Computed values

When Ti(OiPr)4 adsorbed on hydroxylated monoclinic HfO2(-111), with 2.3 terminal OH, 2.3 bridging OH and 2.3 H2O per nm² (molecular adsorbate, areal density 0.57 nm⁻²) is calculated with r2SCAN+rVV10 (remark: a bond of the surface opens), the adsorbate charge state from Bader charge analysis (net charge, electron gain negative) is -0.03 e and the adsorbate-induced shift of the vacuum level is -0.52 eV. We ran dielectric-dependent range-separated hybrid r2SCAN on Ti_W–H_ad complex in free-standing monolayer 2H-WSe2 (remark: depends on the cell's size; the same atoms are lower as another defect; such values missed their lab check) and found that its (+1/0) level relative to the valence band maximum is 0.12 eV, its (+1/0) level's depth below the conduction band minimum is 2.45 eV and its (+1/0) charge transition level relative to the vacuum level is -5.64 eV. When the third transition state in the aqueous cleavage of the Si-N bond of Si(NH2)(OH)2-NH2 (a cluster model of silicon nitride) by F⁻ (3 further explicit waters, etchant at 1 mol/L, associative path; at this point: H transfer) is calculated with ωB97M-V/SMD//B3LYP-D4, the Si–N(leaving group) Wiberg bond index is 0.35, the IAO partial charge of the central Si is 1.83 e and the charge of the departing N atom in the intrinsic atomic orbital basis is -0.77 e. We ran ωB97M-V//PBE0-D3(BJ) on the gas-phase reaction MoO2F2 → MoO2F + F and found that its BDE at 298 K is 540.8 kJ/mol, its Gibbs free energy of reaction at 298 K and 1 bar is 495 kJ/mol, its Gibbs free energy of reaction at 500 K and 1 bar is 465 kJ/mol and its Gibbs free energy of reaction at 700 K and 1 bar is 434 kJ/mol.